Calculated properties

formula; space group; case; method; remark; result
rhombohedral KFe2SbO6; R-3, No. 148; temperature: 300; r²SCAN+U; without scattering by spins; "lattice thermal conductivity along the most conductive direction at 300 K (BTE, r2SCAN+U) 7.65 W/m-K; κl,avg (300 K, isotopically pure, BTE, r²SCAN+U) 5.58 W/m-K; r2SCAN+U phonon thermal conductivity in the a direction at 300 K from Boltzmann transport theory 7.65 W/m-K; lattice contribution to the thermal conductivity along b at 300 K (Peierls–Boltzmann equation, r2SCAN with a Hubbard U correction) 7.65 W/m-K; c-axis lattice thermal conductivity at 300 K from the Boltzmann transport equation with r2SCAN+U 1.39 W/m-K"
rhombohedral Cs7TlNi8Cr12O48; R3, No. 146; temperature: 300; r²SCAN+U; without scattering by spins; "lattice thermal conductivity along the most conductive direction at 300 K (BTE, r2SCAN+U) 0.96 W/m-K; κl,avg (300 K, isotopically pure, BTE, r²SCAN+U) 0.91 W/m-K; r2SCAN+U phonon thermal conductivity in the a direction at 300 K from Boltzmann transport theory 0.89 W/m-K; lattice contribution to the thermal conductivity along b at 300 K (Peierls–Boltzmann equation, r2SCAN with a Hubbard U correction) 0.89 W/m-K; c-axis lattice thermal conductivity at 300 K from the Boltzmann transport equation with r2SCAN+U 0.96 W/m-K"
delafossite CuRhO2; R-3m; temperature: 300; r²SCAN+U; -; "lattice thermal conductivity along the most conductive direction at 300 K (BTE, r2SCAN+U) 73.23 W/m-K; κl,avg (300 K, isotopically pure, BTE, r²SCAN+U) 72.17 W/m-K; Γ_4ph/Γ_total of heat-carrying phonons at 300 K (r2SCAN+U, BTE) 21.2 %; MFP above which phonons contribute half of κL at 300 K from the Boltzmann transport equation with r²SCAN+U 77.3 nm; r2SCAN+U phonon thermal conductivity in the a direction at 300 K from Boltzmann transport theory 73.23 W/m-K; lattice contribution to the thermal conductivity along b at 300 K (Peierls–Boltzmann equation, r2SCAN with a Hubbard U correction) 73.23 W/m-K"
NiHfO3; R3c; temperature: 300; r²SCAN+U; without scattering by spins; "lattice thermal conductivity along the most conductive direction at 300 K (BTE, r2SCAN+U) 15.62 W/m-K; κl,avg (300 K, isotopically pure, BTE, r²SCAN+U) 13.71 W/m-K; r2SCAN+U phonon thermal conductivity in the a direction at 300 K from Boltzmann transport theory 12.60 W/m-K; lattice contribution to the thermal conductivity along b at 300 K (Peierls–Boltzmann equation, r2SCAN with a Hubbard U correction) 12.60 W/m-K; c-axis lattice thermal conductivity at 300 K from the Boltzmann transport equation with r2SCAN+U 15.62 W/m-K"
monoclinic NaCuO2; C2/m, No. 12; temperature: 300; r²SCAN+U; -; "lattice thermal conductivity along the most conductive direction at 300 K (BTE, r2SCAN+U) 41.11 W/m-K; κl,avg (300 K, isotopically pure, BTE, r²SCAN+U) 19.16 W/m-K; Γ_4ph/Γ_total of heat-carrying phonons at 300 K (r2SCAN+U, BTE) 13.6 %; MFP above which phonons contribute half of κL at 300 K from the Boltzmann transport equation with r²SCAN+U 25.8 nm; r2SCAN+U phonon thermal conductivity in the a direction at 300 K from Boltzmann transport theory 6.07 W/m-K; lattice contribution to the thermal conductivity along b at 300 K (Peierls–Boltzmann equation, r2SCAN with a Hubbard U correction) 41.11 W/m-K"
monoclinic CsMn2FeO6; C2/m, No. 12; temperature: 300; r²SCAN+U; without scattering by spins; "lattice thermal conductivity along the most conductive direction at 300 K (BTE, r2SCAN+U) 14.43 W/m-K; κl,avg (300 K, isotopically pure, BTE, r²SCAN+U) 9.99 W/m-K; r2SCAN+U phonon thermal conductivity in the a direction at 300 K from Boltzmann transport theory 13.76 W/m-K; lattice contribution to the thermal conductivity along b at 300 K (Peierls–Boltzmann equation, r2SCAN with a Hubbard U correction) 14.43 W/m-K; c-axis lattice thermal conductivity at 300 K from the Boltzmann transport equation with r2SCAN+U 2.40 W/m-K"
monoclinic BaCu6O4; P21/c, No. 14; temperature: 300; r²SCAN+U; -; "lattice thermal conductivity along the most conductive direction at 300 K (BTE, r2SCAN+U) 0.70 W/m-K; κl,avg (300 K, isotopically pure, BTE, r²SCAN+U) 0.65 W/m-K; Γ_4ph/Γ_total of heat-carrying phonons at 300 K (r2SCAN+U, BTE) 23.3 %; MFP above which phonons contribute half of κL at 300 K from the Boltzmann transport equation with r²SCAN+U 5.3 nm; r2SCAN+U phonon thermal conductivity in the a direction at 300 K from Boltzmann transport theory 0.57 W/m-K; lattice contribution to the thermal conductivity along b at 300 K (Peierls–Boltzmann equation, r2SCAN with a Hubbard U correction) 0.67 W/m-K"
hexagonal SrMgMo3O8; P63mc, No. 186; temperature: 300; r²SCAN+U; -; "lattice thermal conductivity along the most conductive direction at 300 K (BTE, r2SCAN+U) 11.36 W/m-K; κl,avg (300 K, isotopically pure, BTE, r²SCAN+U) 8.95 W/m-K; Γ_4ph/Γ_total of heat-carrying phonons at 300 K (r2SCAN+U, BTE) 5.0 %; MFP above which phonons contribute half of κL at 300 K from the Boltzmann transport equation with r²SCAN+U 49.5 nm; r2SCAN+U phonon thermal conductivity in the a direction at 300 K from Boltzmann transport theory 11.36 W/m-K; lattice contribution to the thermal conductivity along b at 300 K (Peierls–Boltzmann equation, r2SCAN with a Hubbard U correction) 11.36 W/m-K"